Computed values

ωB97X-D3(BJ) run on association complex formed by Rh(CH2CHCH2)(CO)2 and In(CH3)3 in the gas phase before they exchange ligands to yield Rh(CH3)(CO)2 and In(CH2CHCH2)(CH3)2, singlet finished: d(Rh–C) for the bond broken by the reaction = 2.16 Å, MBO of the Rh–C bond that breaks in the reaction = 1.67, d(In–C) for the bond broken by the reaction = 2.17 Å, MBO of the In–C bond that breaks in the reaction = 1.04, r(Rh–C) for the bond made in the reaction = 3.74 Å, Mayer bond index of the Rh-C bond that the reaction creates = 0.00
ωB97X-D3(BJ) run on reactant complex of the gas-phase ligand exchange Rh(EtCp)(chd) + AlCl3 → Rh(chd)Cl + Al(EtCp)Cl2, singlet; chd: 1,3-cyclohexadiene finished: d(Rh–C) for the bond broken by the reaction = 2.23 Å, MBO of the Rh–C bond that breaks in the reaction = 1.57, d(Al–Cl) for the bond broken by the reaction = 2.11 Å, MBO of the Al–Cl bond that breaks in the reaction = 1.15, r(Rh–Cl) for the bond made in the reaction = 5.13 Å, Mayer bond index of the Rh-Cl bond that the reaction creates = 0.00
ωB97X-D3(BJ) run on transition state of the gas-phase protolysis Rh(MeCp)(chd) + PH3 → Rh(PH2)(chd) + MeCpH, singlet path; MeCpH: 1-methylcyclopentadiene, chd: 1,3-cyclohexadiene finished: r_Rh–C (breaking bond) = 2.27 Å, order of the breaking rhodium-carbon bond from Mayer analysis = 0.72, r_H–P (breaking bond) = 1.72 Å, order of the breaking hydrogen-phosphorus bond from Mayer analysis = 0.46, Rh-P distance (forming bond) = 2.26 Å, Rh–P Mayer bond order (forming bond) = 0.84
ωB97X-D3(BJ) run on the gas-phase ligand exchange Rh(C2H5)2Cl + Zn(C2H5)2 → Rh(C2H5)3 + Zn(C2H5)Cl finished: newly formed Rh–C bond distance in product 1 = 1.97 Å, Mayer bond order of the new Rh-C bond in the first product = 1.03, Rh Hirshfeld charge (first product) = 0.34 e, d(Zn–Cl) of the new bond in the second product = 2.11 Å, Mayer bond order of the new Zn-Cl bond in the second product = 1.02, Hirshfeld atomic charge of Zn in the second reaction product = 0.50 e
ωB97X-D3(BJ) run on the product complex of the gas-phase protolysis Rh(EtCp)(chd) + PH3 → Rh(PH2)(chd) + EtCpH, singlet; EtCpH: 1-ethylcyclopentadiene, chd: 1,3-cyclohexadiene finished: d(Rh–C) for the bond broken by the reaction = 2.15 Å, MBO of the Rh–C bond that breaks in the reaction = 2.01, d(H–P) for the bond broken by the reaction = 2.51 Å, MBO of the H–P bond that breaks in the reaction = 0.00, r(Rh–P) for the bond made in the reaction = 2.40 Å, Mayer bond index of the Rh-P bond that the reaction creates = 0.82